DFT results

Compound & Symmetry & Case & Functional & Remark & Result \\
\hline
wurtzite gallium mononitride & - & O$_{i}$ center, defects of charge -2 at 1 × 10²⁰ cm⁻³, no scattering by free electrons or holes & r2SCAN + T-matrix and Boltzmann transport & this method missed its lab check on dopants that give free carriers; the defect's scattering is probably a little low & 300 K lattice thermal conductivity k$_{⊥c}$ 97.1 W m⁻¹ K⁻¹; c-axis lattice thermal conductivity κ$_L$ at 300 K 97.0 W m⁻¹ K⁻¹ \\
C (carbon) & Fd$\bar{3}$m & Sc$_{C}$ center, defects of charge -1 at 1 × 10²⁰ cm⁻³, no scattering by free electrons or holes & PBEsol (partly with r2SCAN force constants) + T-matrix and Boltzmann transport & the same calculation in r2SCAN missed its lab check on dopants that give free carriers; may not be converged in the phonon mesh; from a small supercell, whose images affect the defect strongly & k$_L$ (T = 300 K, boundary scattering length 20 nm) 61.3 W m⁻¹ K⁻¹; k$_L$ (T = 300 K, boundary scattering length 100 nm) 157 W m⁻¹ K⁻¹; k$_L$ (T = 300 K, boundary scattering length 1000 nm) 283 W m⁻¹ K⁻¹ \\
4H-carborundum & - & Se$_{C}$ center, 4H, C(h) site, neutral defect, directionally averaged & r2SCAN + T-matrix and Boltzmann transport & this method missed its lab check; rough, as it's largely extrapolated to long waves & lattice thermal conductivity κ$_L$ (300 K, 1e21 defects/cm³) 65.5 W m⁻¹ K⁻¹ \\
wurtzite aluminium nitride & P6$_3$mc & C$_{i}$ center, defect charge +2, conc. 1E20 cm-3, w/o free-carrier scattering, directional avg. & PBEsol (partly with r2SCAN force constants) + T-matrix and Boltzmann transport & the same calculation in r2SCAN missed its lab check on dopants that give free carriers; the defect's scattering is probably a little low; from a small supercell, whose images affect the defect strongly & LTC at 300 K with the defect modelled as massless and altering only the interatomic force constants 123 W m⁻¹ K⁻¹ \\
bixbyite indium sesquioxide & Ia$\bar{3}$ & La$_{In}$ center, neutral defect on the C2 indium site & HSE06 (partly with r2SCAN force constants) + T-matrix and Boltzmann transport & the same calculation in r2SCAN missed its lab check & k$_L$ (300 K, defect conc. 1e17 cm⁻³) 12.8 W m⁻¹ K⁻¹; lattice thermal conductivity (LTC) with 1 × 10^18 defects/cm^3 at T = 300 K 12.7 W m⁻¹ K⁻¹; lattice thermal conductivity at 300 K for a defect concentration of 1 × 10¹⁹ cm⁻³ 12.6 W m⁻¹ K⁻¹; k$_{ph}$ (300 K, defect conc. 1e20 cm⁻³) 11.5 W m⁻¹ K⁻¹; lattice thermal conductivity κ$_L$ (300 K, 1e21 defects/cm³) 8.07 W m⁻¹ K⁻¹ \\
zinc-blende Ge$_{0.5}$Si$_{0.5}$ & - & Sb$_{Si}$ center, ordered structure, +1 charge state, defect concentration 1×10²⁰ cm⁻³, electron-phonon scattering neglected & r2SCAN + T-matrix and Boltzmann transport & this method missed its lab check on dopants that give free carriers; the real, disordered material conducts heat much less well & k$_L$ (T = 300 K, boundary scattering length 20 nm) 8.41 W m⁻¹ K⁻¹; k$_L$ (T = 300 K, boundary scattering length 100 nm) 17.9 W m⁻¹ K⁻¹; k$_L$ (T = 300 K, boundary scattering length 1000 nm) 31.4 W m⁻¹ K⁻¹ \\
monoclinic ZrO2 & P21/c & vacancy on O's site, threefold O site, charge +2, no free-carrier scattering, 1e20 defects/cm³, averaged over directions & r2SCAN + T-matrix and Boltzmann transport & this method missed its lab check on dopants that give free carriers; the defect's scattering is probably a little low; the host's anharmonic force constants fit less well than usual; a lower structure may have been missed; this charge state may not be the stable one & k$_L$ (T = 300 K, boundary scattering length 20 nm) 4.52 W m⁻¹ K⁻¹; k$_L$ (T = 300 K, boundary scattering length 100 nm) 6.42 W m⁻¹ K⁻¹; k$_L$ (T = 300 K, boundary scattering length 1000 nm) 8.34 W m⁻¹ K⁻¹ \\
zinc-blende BP & F-43m & C on B's site, neutral, 1 unpaired electron, 1e20 defects/cm³ & PBEsol (partly with r2SCAN force constants) + T-matrix and Boltzmann transport & the same calculation in r2SCAN missed its lab check; leaves out scattering by the defect's spin or reorientation; from a small supercell, whose images affect the defect strongly; sensitive to a small gap between the defect's levels & κ$_{lat}$ at 300 K with the defects modeled as pure mass disorder 495 W m⁻¹ K⁻¹; lattice thermal conductivity at 300 K with defect scattering from force-constant changes only 439 W m⁻¹ K⁻¹ \\
3C-gallium monophosphide & - & H$_{P}$ center, neutral, off-site H, vacancy–interstitial-like, defect concentration 1×10²⁰ cm⁻³ & r2SCAN + T-matrix and Boltzmann transport & this method missed its lab check & κ$_{lat}$ at 300 K with the defects modeled as pure mass disorder 91.2 W m⁻¹ K⁻¹; lattice thermal conductivity at 300 K with defect scattering from force-constant changes only 30.4 W m⁻¹ K⁻¹ \\
alpha-germanium & - & Zn$_{Ge}$ center, defects of charge -2 at 1 × 10²⁰ cm⁻³, no scattering by free electrons or holes & PBEsol (partly with r2SCAN force constants) + T-matrix and Boltzmann transport & the same calculation in r2SCAN missed its lab check on dopants that give free carriers; the host's gap nearly or wholly closes in this functional; sensitive to a small gap between the defect's levels & κ$_{lat}$ at 300 K with the defects modeled as pure mass disorder 49.8 W m⁻¹ K⁻¹; lattice thermal conductivity at 300 K with defect scattering from force-constant changes only 37.5 W m⁻¹ K⁻¹ \\
zinc-blende aluminum monophosphide & - & Ga$_{Al}$ center, uncharged & PBEsol (partly with r2SCAN force constants) + T-matrix and Boltzmann transport & the same calculation in r2SCAN missed its lab check & k$_L$ (300 K, defect conc. 1e17 cm⁻³) 82.6 W m⁻¹ K⁻¹; lattice thermal conductivity (LTC) with 1 × 10^18 defects/cm^3 at T = 300 K 81.8 W m⁻¹ K⁻¹; lattice thermal conductivity at 300 K for a defect concentration of 1 × 10¹⁹ cm⁻³ 75.8 W m⁻¹ K⁻¹; k$_{ph}$ (300 K, defect conc. 1e20 cm⁻³) 52.7 W m⁻¹ K⁻¹; lattice thermal conductivity κ$_L$ (300 K, 1e21 defects/cm³) 23.6 W m⁻¹ K⁻¹ \\
rock-salt magnesium monoxide & - & Zn$_{i}$ center, +2 charge state, excluding phonon scattering by free carriers & HSE06 (partly with r2SCAN force constants) + T-matrix and Boltzmann transport & the same calculation in r2SCAN missed its lab check on dopants that give free carriers; the defect's scattering is probably a little low & k$_L$ (300 K, defect conc. 1e17 cm⁻³) 54.8 W m⁻¹ K⁻¹; lattice thermal conductivity (LTC) with 1 × 10^18 defects/cm^3 at T = 300 K 54.1 W m⁻¹ K⁻¹; lattice thermal conductivity at 300 K for a defect concentration of 1 × 10¹⁹ cm⁻³ 49.2 W m⁻¹ K⁻¹; k$_{ph}$ (300 K, defect conc. 1e20 cm⁻³) 31.4 W m⁻¹ K⁻¹; lattice thermal conductivity κ$_L$ (300 K, 1e21 defects/cm³) 11.9 W m⁻¹ K⁻¹ \\